DFT results

Al3BN2P2 (space group P-4m2) / BEEF-vdW (remark: doubtful) / harmonic mean of the directional hole effective masses 0.467 m_e
Rb2TaSCl5 (space group I4mm) / WC (remark: doubtful) / harmonic mean of the directional hole effective masses 1.949 m_e
MgCdZn3Se5 (space group R3m) / r2SCAN+rVV10 / harmonic mean of the directional hole effective masses 0.422 m_e
MgLu2GeO6 (space group R3) / DFT-r2SCAN (remark: doubtful: two programs disagree under PBEsol) / harmonic mean of the directional hole effective masses 2.194 m_e
Zn2MgC3N6 (space group C2/m) / DFT-PBEsol / harmonic mean of the directional hole effective masses 0.841 m_e / G_Hill 29.89 GPa / Hill-averaged Young's modulus 82.55 GPa / highest phonon frequency at q = 0 for the cell used in the calculation 2072 cm⁻¹ / MgCN2–ZnCN2 mixing energy (R-3m endmembers as reference) 1.244 meV per atom / ν_VRH 0.381
SrGa4S7 (space group C2/c) / DFT-HSE06 (remark: doubtful) / harmonic mean of the directional hole effective masses 1.132 m_e
CdZnFr2I6 (space group P-3m1) / AM05 / harmonic mean of the directional hole effective masses 0.854 m_e
Y4Te3Se4 (space group C2/m) / DFT-PBEsol (remark: doubtful) / harmonic mean of the directional hole effective masses 0.328 m_e
Al2Au2SeS3 (space group P1) / DFT-PBEsol / harmonic mean of the directional hole effective masses 0.346 m_e / G_Hill 32.95 GPa / Hill-averaged Young's modulus 86.86 GPa / highest phonon frequency at q = 0 for the cell used in the calculation 435.7 cm⁻¹ / AuAlS2–AuAlSe2 mixing energy (P2/c endmembers as reference) 6.763 meV per atom / ν_VRH 0.318
NbAlMg2O6 (space group I4/m) / DFT-HSE06 (remark: doubtful) / harmonic mean of the directional hole effective masses 0.970 m_e
Zn4Be4S5Se3 (space group P3m1) / DFT (LDA) / harmonic mean of the directional hole effective masses 0.414 m_e
NaSnBr3 (sodium tin tribromide) (space group Cmc21) / GLLB-SC / harmonic mean of the directional hole effective masses 1.405 m_e